Calculated properties

Formula	Space group	Method	Result
CaSc2Ga4	Immm, No. 71	r2SCAN	unscreened Drude plasma energy 3.46 eV; smallest eigenvalue of the unscreened plasma frequency tensor 2.38 eV; lowest plasmon frequency 13.95 eV; Q_LSP (−ε′/ε″) at 633 nm 0.15; αs (opaque sample) 47 %; visible transmittance T_vis at a film thickness of 10 nm 36 %
Sr5Ge2Sb2	Cmce, No. 64	r2SCAN+rVV10	number of 5p electrons per antimony atom in filled states 4.9; Sb 5p-band center vs. VBM (occupied states) -1.30 eV